clean AlAs(110) slab, reaction GaCl3(g) → GaCl2* + Cl* (dissociative adsorption; GaCl2 goes to the As atom and Cl to the Al atom) at two bonded surface atoms (bare Al and bare As), slab area 1.36 nm² per cell
functional: r2SCAN+rVV10
remark: the saddle may be that of another motion
zero-point correction to the activation barrier (from the adsorbed state): 0.00 eV
zero-point correction to the transition-state energy (relative to the separated reactants): 0.02 eV

outer-site Cl_S defect in freestanding single-layer TiS3
functional: rev-vdW-DF2
remark: a carrier spreads over the cell; not checked against measurements
formation energy when neutral (from Cl2 gas and α-S): 0.00 eV

β-Si3N4(0001) surface terminated with 6.0 NH2 and 6.0 NH per nm², gain peak (mostly the antisymmetric C-H stretch of CH3 bonded to O) in the infrared difference spectrum (after less before, reacting groups only, field normal to the surface, 20 cm-1 line width) of the step N-H* + SiPh(OMe)3 → N-SiPh(OMe)2* + MeOH, supercell cross-section 1.5 nm²
functional: r2SCAN+rVV10
remark: such values missed their lab check in r2SCAN+rVV10; the product may have lower forms
harmonic wavenumber: 3081 cm-1

O vacancy in amorphous In2O3 (in cells of 150 atoms), 16 sampled electron trap sites, E_F at the CBM
functional: DD-PBE0
remark: a learned potential made the glass; not checked against measurements
share of sites whose stable charge is +2: 100 %

a CuInP2S6-type monolayer of AgLaP2Se6, relaxed from a polar start, dipole pointing down
functional: HSE06 on r2SCAN+rVV10 geometries
remark: not checked against measurements; another form is lower than the polar one
out-of-plane 2D polarization (positive upward): -1.83 pC/m
electrostatic potential step (vacuum above minus below): -0.207 V

C (Fd-3m), Ge on C's site next to Mg on C's site, net spin 1 μB at charge +1 and 0 μB at charge 0
functional: HISS
remark: it has rearranged away from the named sites; this method missed its lab check
transition level above valence band (+1/0): 0.70 eV
transition level below conduction band (+1/0): 5.32 eV

third transition state in the aqueous cleavage of the Si-Si bond of SiF2-Si on an edge of a ten-atom cage cut from silicon and capped with H, as on a (100) face (a cluster model of silicon) by NH2O⁻, 3 further explicit waters, etchant at 1 mol/L, associative path; at this point: H transfer
functional: ωB97M-V/SMD//B3LYP-D4
Si-Si Wiberg bond order (bond to the leaving group): 0.75
intrinsic atomic orbital charge on the central Si: 1.32 e
intrinsic atomic orbital charge on the leaving Si: -0.12 e

transfer of one chlorine atom from Si2Cl6* to the surface, leaving SiCl2SiCl3*, on NiSi(111) (Ni/Si-terminated, 2.6 preadsorbed PF3/nm²), cell cross-section 1.16 nm^2
functional: harmonic transition-state theory on r2SCAN+rVV10//rev-vdW-DF2
remark: the same calculation in rev-vdW-DF2 missed its lab check on clean surfaces' barriers; the saddle is mainly another motion than the bond's breaking; may be too fast, as any rise to the separated fragments isn't counted
log10 of the forward rate constant in s⁻¹ (200 °C): 5.0
log10 of the forward rate constant in s⁻¹ (300 °C): 6.2
log10 of the forward rate constant in s⁻¹ (400 °C): 7.0
log10 of the reaction probability per collision from the gas (300 °C, if the layer doesn't block it): -6.6

amorphous InGaZnO_x (In/Ga/Zn molar ratio 1/4/1), mean spectrum of 8 random O atoms, defect-free quenched configuration #8, spectral broadening 1 eV, measured ZnO peak used as the energy calibration standard
functional: r2SCAN with half a core hole
remark: not checked against measurements; a learned potential made the glass
peak cross-section of the O K-edge absorption (1st of 2 peaks): 1.01 Mb
peak cross-section of the O K-edge absorption (2nd of 2 peaks): 1.11 Mb

monoclinic zirconium dioxide (P2_1/c, #14), (La_Zr + C_O) complex, q = 0, 4-coordinate O site, point group C1
functional: HSE06 at r2SCAN's lattice
bond length C-O (at the defect): 1.382 Å

amorphous InGaZnO4 with 6.9 OH/nm², band of the Sn-O stretch of OH bonded to Sn (one mode per cell) at the reacting site after the step O-SnMe3* + H2O → O-SnMe2(OH)* + CH4 (earlier: SnMe4 binds at O-H and loses Me as CH4), supercell cross-section 1.2 nm²
functional: rev-vdW-DF2
remark: such values missed their lab check in r2SCAN+rVV10; one small patch, and a learned potential made the glass; the product may have lower forms
harmonic wavenumber: 564 cm-1

tetragonal Hf0.5Zr0.5O2:Se (P42/nmc), 6.25% anion-site substitution, cell and ions relaxed to zero stress, single Hf16Zr16O60Se4 SQS cell
functional: r2SCAN+rVV10
remark: the tetragonal cell is distorted, and is tetragonal only on average
effective coordination number of Hf: 5.8
mean bond length of Hf: 2.111 Å
effective coordination number of Zr: 6.1
mean bond length of Zr: 2.162 Å
effective coordination number of O: 3.2
mean bond length of O: 2.134 Å